DFT results

DFT-LDA predicts that the point defect Pt_Pd (next to 8 Mg, 1 Ni and 5 Pd) in tetragonal Mg₅Pd₄Ni in P4/mmm (substituted fraction x = 1/16) has a mean density of states in a window of roughly ±0.4 eV centred on EF of 0.348 states/eV per atom.
mBEEF gives the neutral point defect V_Sr in hexagonal SrZnSi in P6₃/mmc (supercell of 24 atoms) a mean density of states in a window of roughly ±0.4 eV centred on EF of 0.342 states/eV per atom.
HSE06 hybrid DFT predicts that orthorhombic RuCo₂Cu₄Au₂ in Immm has a mean density of states in a window of roughly ±0.4 eV centred on EF of 0.275 states/eV per atom, a spin polarization ratio near the Fermi energy of -23.49 % and a largest single-site spin moment (m_max) of 2.448 μB.
r2SCAN meta-GGA predicts that hexagonal Ti₂Cu₃Al in P6₃/mmc has a mean density of states in a window of roughly ±0.4 eV centred on EF of 0.638 states/eV per atom, a spin polarization ratio near the Fermi energy of 13.88 % and a largest single-site spin moment (m_max) of 1.190 μB.